compound & symmetry & case & theory & remark & result \\
\hline
alpha-silicon nitride & - & carbon at an interstitial site (C$_{\mathrm{i}}$), at the chemical potential limit most favorable to the defect & r²SCAN with HSE06 band edges & - & charge-state -2 formation energy (E$_{F}$ at the VB maximum) 12.88 eV \\
Zn$_{4}$P$_{6}$N$_{12}$S & I$\bar{4}$3m & neodymium at the zinc position (Nd$_{\mathrm{Zn}}$) & r²SCAN with HSE06 band edges & - & photoluminescence linewidth at room temperature for recombination of a valence-band hole with the defect in charge state 0 0.61 eV \\
SbO(AsO$_{4}$) & P2$_{1}$2$_{1}$2$_{1}$ & silicon at the arsenic position (Si$_{\mathrm{As}}$) & hybrid DFT (HSE06) & further charges may be stable & (-/0) defect level above the top of the valence band 0.87 eV; (-/0) defect level below the bottom of the conduction band 3.10 eV \\
(001) Sr$_{5}$Sn$_{3}$ surface & I4/mcm & a half-occupied layer of Sn termination above 2 Sr & DFT (r2SCAN) & - & Δz of surface Sn (positive away from the slab center) -0.59 Å \\
L12-ordered CrPt$_{3}$ & - & hafnium dissolved at low concentration & DFT (r2SCAN) & it replaces Cr; with a chemical potential of -1.19 eV for the replaced atom & solution energy relative to the elemental solute -4.28 eV \\
Mg$_{4}$TiN$_{4}$ & P$\bar{1}$ & native magnesium interstitial (Mg$_{\mathrm{i}}$) & r²SCAN with HSE06 band edges & further charges may be stable & (+/2+) defect level above the top of the valence band 1.92 eV; (+/2+) defect level below the bottom of the conduction band 0.87 eV; (0/+) defect level above the top of the valence band 2.65 eV; (0/+) defect level below the bottom of the conduction band 0.13 eV \\
Cu$_{2}$AlBS$_{4}$ & I$\bar{4}$ & silicon at the boron position (Si$_{\mathrm{B}}$) & hybrid DFT (HSE06) & - & (-/+) defect level above the top of the valence band 2.39 eV; (-/+) defect level below the bottom of the conduction band 0.61 eV \\
monoclinic Cu2GeS3 & Cc & Al on Ge's site & hybrid DFT (HSE06) & - & (-/0) defect level above the top of the valence band 0.06 eV; (-/0) defect level below the bottom of the conduction band 1.14 eV \\
(001) La$_{11}$Y$_{5}$O$_{24}$ surface & C2 & LaO$_{2}$ termination above La$_{2}$O, from the bulk band edges & DFT (r2SCAN) & - & VBM depth below vacuum 4.12 eV \\
Ag$_{2}$F$_{5}$ & P$\bar{1}$ & neutral vacancy on the fluorine sublattice (V$_{\mathrm{F}}$), F-rich chemical potentials, position 2i, (x, y, z) = (0.47, 0.57, 0.88) & DFT (r2SCAN) & - & ΔE$_{f}$ 1.70 eV \\
Y$_{2}$OS$_{2}$ & P2$_{1}$/c & vacancy on the sulfur sublattice (V$_{\mathrm{S}}$), 4e site, x = 0.42, y = 0.22, z = 0.47, in the growth limit that most favours the defect & r²SCAN with HSE06 band edges & further charges may be stable & defect formation enthalpy with the Fermi energy at midgap 0.53 eV \\
Cd2Ge2AsP3 & C2 & (001) surface, ending in half a plane of As over Cd & DFT (r2SCAN) & - & mean surface energy γ 0.72 J/m^2; offset of the empty surface band minimum below the bulk CBM 0.50 eV; half the trace of the mean surface stress tensor (tensile positive) 2.3 N/m \\
double perovskite WMnCa2O6 & - & (001) slab, O termination above 2 Ca, from the bulk band edges & r²SCAN+U & - & CBM depth below vacuum 1.35 eV \\
2H-tungsten diselenide & P6$_{3}$/mmc & ruthenium at the tungsten position (Ru$_{\mathrm{W}}$) & r²SCAN+rVV10 with HSE06 band edges & - & ZPL position for electron capture by a center of charge +1 0.93 eV; E$_{rel}$ (e⁻ capture at q = +1) 0.15 eV; mean phonon energy E$_{ph}$ for capture of an electron by the +1 charge state 18 meV; lower limit on the Huang–Rhys factor for electron capture by a center of charge +1 8.3; classical activation energy for non-radiative electron capture by a centre of charge +1 1.06 eV; PL peak position for radiative electron capture by the +1 charge state 0.79 eV \\
Mo2Ga2C & P63/mmc & dilute O solute on C's site & DFT (r2SCAN) & - & ΔH$_{soln}$ (at solute saturation) 3.18 eV; misfit volume ΔV -2.7 Å³ per solute atom \\
(10$\bar{1}$0) Ba$_{3}$Ta$_{6}$Si$_{4}$O$_{26}$ surface & P$\bar{6}$2m & 2 O termination above Ba, from the bulk band edges & hybrid DFT (HSE06) & - & VBM depth below vacuum 8.47 eV \\
zinc oxysulfate (Zn$_{3}$O(SO$_{4}$)$_{2}$) & P2$_{1}$/m & carbon at the oxygen position (C$_{\mathrm{O}}$), at (0.63, 0.25, 0.26) on a 2e lattice site & DD-RSH-CAM & - & (2-/-) defect level above the top of the valence band 6.39 eV; (2-/-) defect level below the bottom of the conduction band 1.96 eV \\
RbTi2Br9 & P2/c & - & r²SCAN+rVV10 & - & ΔH$_{f}$ -1.47 eV/atom \\
Ag3NbSe2S2 & Cmm2 & Se vacancy, in the growth that favours it most & r²SCAN+rVV10 with HSE06 band edges & - & charge-state +1 formation energy (E$_{F}$ at the VB maximum) 2.68 eV; charge-state 0 formation energy (E$_{F}$ at the VB maximum) 2.39 eV; charge-state -1 formation energy (E$_{F}$ at the VB maximum) 4.47 eV; charge-state -2 formation energy (E$_{F}$ at the VB maximum) 7.15 eV \\
2H-aluminum nitride & - & boron–scandium complex (B$_{\mathrm{Al}}$–Sc$_{\mathrm{Al}}$) & PBE0 & - & (0/+) defect level above the top of the valence band 1.21 eV; (-/0) defect level above the top of the valence band 5.91 eV \\
(100) ScAg$_{2}$Al surface & Fm$\bar{3}$m & a half-occupied layer of Ag termination above ScAl & DFT (r2SCAN) & - & work function Φ 4.03 eV \\
SrP15 & P-1 & - & r²SCAN+rVV10 & - & layer-to-layer distance in the crystal 11.18 Å; shortest distance between atoms in adjacent layers 3.11 Å \\
(110) MgBeSe$_{2}$ surface & I$\bar{4}$2d & Se termination above MgBe, from the bulk band edges & DFT (r2SCAN) & - & CBM depth below vacuum 2.96 eV \\
Ti$_{2}$Pt$_{2}$SnSi & Pm & self-localized electron & DFT (r2SCAN) & no self-trapped carrier was found & polaron binding energy 0.00 eV \\
AgMgVO4 & Pnma & - & r²SCAN with HSE06 band edges & - & n-type doping limit below the CBM 2.00 eV \\
delafossite CuAlO2 & R-3m & Si on Al's site, in the growth that favours it most & r²SCAN with HSE06 band edges & - & defect formation enthalpy with the Fermi energy at midgap 2.00 eV \\
CaMg$_{3}$SiN$_{4}$ & I4$_{1}$/a & manganese at the magnesium position (Mn$_{\mathrm{Mg}}$), 16f site at (0.02, 0.09, 0.06) & r²SCAN with HSE06 band edges & - & (2+/3+) defect level above the top of the valence band 0.38 eV; (2+/3+) defect level below the bottom of the conduction band 3.33 eV; (-/0) defect level above the top of the valence band 3.32 eV; (-/0) defect level below the bottom of the conduction band 0.38 eV \\
(110) stannite-type CuZn$_{2}$GaSe$_{4}$ surface & - & Zn$_{2}$Se$_{2}$ termination above CuGaSe$_{2}$ and, on the other side, CuGaSe$_{2}$ termination above Zn$_{2}$Se$_{2}$ & DFT (r2SCAN) & - & mean surface energy γ 0.43 J/m^2; half the trace of the mean surface stress tensor (tensile positive) 0.4 N/m \\
GdVO$_{3}$ & Pnma & gadolinium vacancy hopping, ion charge: 3, path: the easiest that leads in all three directions & r²SCAN+U on a learned potential's paths & - & 3D migration barrier 3.13 eV \\
(110) antiperovskite Sc$_{3}$InC surface & - & a half-occupied layer of Sc termination above ScInC & DFT (r2SCAN) & - & Δz of surface Sc (positive away from the slab center) -0.37 Å \\
alpha-gallium nitride & - & tungsten at an interstitial site (W$_{\mathrm{i}}$) & DD-RSH-CAM & further charges may be stable & (4+/5+) defect level above the top of the valence band 0.66 eV; (4+/5+) defect level below the bottom of the conduction band 2.97 eV; (3+/4+) defect level above the top of the valence band 1.74 eV; (3+/4+) defect level below the bottom of the conduction band 1.90 eV; (2+/3+) defect level above the top of the valence band 1.84 eV; (2+/3+) defect level below the bottom of the conduction band 1.79 eV \\
h-BN & P63/mmc & N vacancy & hybrid DFT (HSE06) & - & 0–0 transition energy for hole capture starting from charge state 0 3.31 eV; reorganization energy for hole capture by the q = 0 defect 0.81 eV; ⟨ħω⟩ (h⁺ capture, initial q = 0) 103 meV; lower bound to the Huang-Rhys S factor for hole capture at a centre in charge state 0 7.9; ΔE$_{b}$ (classical, nonradiative hole capture, q = 0) 1.92 eV; luminescence peak if a centre of charge 0 captures a hole radiatively 2.50 eV \\